* tantalum(III) nitride(10-11) surface (space group P-62m), ε-phase structure, 17.1 Å slab, relaxed in the 1×1 cell, cut between atomic planes 0.53 Å apart, with N outermost on both sides, for the Ta atom 1.21 Å below the outermost atom: DFT-r2SCAN (remark: r2SCAN probably overstates the clean faces' magnetism) outward displacement from the bulk site 0.05 Å, lateral displacement from the bulk site 0.08 Å, Bader charge 1.67 e, shortest Ta-N distance 2.08 Å